DFT results

1. Mg19CoO20 in P4/mmm, No. 123: r2SCAN+U density 3.75 g/cm3, decomposition energy (negative if stable) 1 meV/atom
2. Ti2MnNi3Sb3 in Imm2, No. 44: r2SCAN density 7.41 g/cm3, decomposition energy (negative if stable) 11 meV/atom, atomization energy per atom 4.34 eV per atom, N(E_F) 0.54 per eV per atom
3. Li2LaScHg2Sb4 in P-3m1, No. 164: r2SCAN density 6.75 g/cm3, decomposition energy (negative if stable) 46 meV/atom, atomization energy per atom 2.93 eV per atom
4. MgNi in Pm-3m, No. 221: r2SCAN density 5.02 g/cm3, decomposition energy (negative if stable) 56 meV/atom, atomization energy per atom 3.27 eV per atom, N(E_F) 0.31 per eV per atom
5. LuTiN2 in P4/nmm, No. 129: r2SCAN+rVV10 density 9.22 g/cm3, decomposition energy (negative if stable) 119 meV/atom, atomization energy per atom 6.75 eV per atom, N(E_F) 0.27 per eV per atom
6. Fe2CrWN4 in Cmcm, No. 63: r2SCAN density 8.88 g/cm3, atomization energy per atom 5.43 eV per atom, N(E_F) 0.203 per eV per atom
7. CdInSbTe in R3m, No. 160: r2SCAN density 5.61 g/cm3, decomposition energy (negative if stable) 18 meV/atom, atomization energy per atom 2.46 eV per atom
8. MnFe2B4 in Immm, No. 71: r2SCAN density 6.27 g/cm3, decomposition energy (negative if stable) 29 meV/atom, atomization energy per atom 5.59 eV per atom, N(E_F) 0.26 per eV per atom